Ga5AlAs6 (space group No. 6)
functional: GFN1-xTB (tight binding)
lowest q = 0 optical phonon frequency ν_opt (minus sign if imaginary): 44.21 cm⁻¹

MgSO4 (space group No. 63), biaxially strained by -0.5% in the (001) plane
functional: rev-vdW-DF2
hole eff. mass (directional harmonic avg.): 2.012 m0

SnCl4 (space group No. 13), fixed ZrCl4 cell
functional: r2SCAN+rVV10
electron effective mass: 0.83 m0

CoAgCu2 (space group No. 123), at 7.5 gigapascals
functional: DFT (LDA)
net spin moment: 0.4 μB per atom